Computed values

Crystal; Symmetry; Case; Method; Remark; Result; measured
Li2NbBiO6; R-3; -; DFT (PBEsol); -; theoretical band gap Eg 1.25 eV; -
HfZr4Se10; I4/m; -; DFT (PBEsol); -; average volume per atom 22.9 Å3/atom; -
Zn3SiS; P3m1; -; MACE-MPA-0 (machine-learned potential); -; formation enthalpy -0.09 eV atom⁻¹; -
barium iron tantalate; P4/mmm; +1.5% biaxial strain in the (001) plane; DFT (PBE); not the ground state; "unit cell dimension a 4.087 Å; length of lattice vector c 8.361 Å; calculated density 7.224 g cm⁻³; mean distance to the closest neighbouring atom 2.170 Å; shortest Ta–neighbor distance in the first coordination shell 1.969 Å; maximum first-shell bond length around tantalum 2.043 Å"; -
Li2MnO2F; Cc; -2% biaxial strain in the (001) plane; DFT (PBEsol); -; "maximum first-shell bond length around oxygen 2.215 Å; εzz (z normal to the (001) plane) 0.969 %"; -
Cd5HgS2Se4; P3m1; +0.8% biaxial strain in the (0001) plane; PET-OMAD-S (machine-learned potential); -; "strain energy 0.951 meV/atom; half-trace of the in-plane stress tensor (compression negative) 0.679 GPa"; -
NbMo3S8; Imm2; -2.4% uniaxial strain along [100]; PBE+D3(BJ); -; "unit cell dimension a 3.113 Å; unit-cell parameter b 23.89 Å; length of lattice vector c 5.557 Å; calculated density 5.121 g cm⁻³; mean distance to the closest neighbouring atom 2.399 Å; shortest Nb–neighbor distance in the first coordination shell 2.423 Å"; -
Pt3Fe; P4/mmm; +1.2% biaxial strain in the (001) plane; DFT (PBE); -; "unit cell dimension a 3.965 Å; length of lattice vector c 3.820 Å; calculated density 17.73 g cm⁻³; mean distance to the closest neighbouring atom 2.753 Å; shortest Pt–neighbor distance in the first coordination shell 2.753 Å; maximum first-shell bond length around platinum 2.804 Å"; unstrained Pt3Fe (isoferroplatinum, Pm-3m): density = 18.42 g/cm³ (calculated from X-ray cell)
AuScZn2; Fm-3m; -; PET-MAD-S 1.6 (machine-learned potential); without LO-TO splitting; top zone-centre optical mode 249 1/cm; -
WTiSSe3; P3m1; -4.5% biaxial strain in the (0001) plane; PBE+D3(BJ); -; "D(E) averaged from about 0.2 eV below to about 0.2 eV above EF 0.312 states/eV per atom; strain energy 50.45 meV/atom; half-trace of the in-plane stress tensor (compression negative) -9.171 GPa"; -
Fe5CdO8; F-43m; -; rSCAN; doubtful: it includes the strain energy of another functional's geometry; formation enthalpy -1.52 eV atom⁻¹; -
CrTiCN; P4/mmm; -1% uniaxial strain along [100]; PW91; not the ground state; "D(E) averaged from about 0.2 eV below to about 0.2 eV above EF 0.591 states/eV per atom; average electron speed at the Fermi level 3.376 10⁵ m/s; degree of spin polarisation around EF 45.98 %; largest atomic spin magnetic moment 1.806 Bohr magnetons"; -
Ag2InSn; Cmmm; -1% biaxial strain in the (010) plane; r2SCAN meta-GGA; -; "average electron speed at the Fermi level 11.96 10⁵ m/s; strain energy 1.544 meV/atom; half-trace of the in-plane stress tensor (compression negative) -1.196 GPa"; -
Al7InN8; Cmmm; -; r2SCAN meta-GGA; -; "calculated density 4.881 g cm⁻³; mean distance to the closest neighbouring atom 1.991 Å; unit cell dimension a 5.855 Å; unit-cell parameter b 16.58 Å; length of lattice vector c 2.914 Å; average distance from the Al site to its 6 nearest neighbors 2.052 Å"; -
RuMoN2; R-3m; -; DFT (PBE); -; "D(E) averaged from about 0.2 eV below to about 0.2 eV above EF 0.722 states/eV per atom; average electron speed at the Fermi level 4.548 10⁵ m/s"; -
AgAuCd2Sb2; R3m; -; SCAN; -; D(E) averaged from about 0.2 eV below to about 0.2 eV above EF 0.270 states/eV per atom; -